We ran r2SCAN with the coupling to phonons on PtRu3 (space group #187) and found that its Sommerfeld coefficient γ in r2SCAN is 10.21 mJ/(mol K²).
We ran r2SCAN with the coupling to phonons on BaNi2P2 (space group I4/mmm) and found that its Sommerfeld coefficient γ in r2SCAN is 12.74 mJ/(mol K²).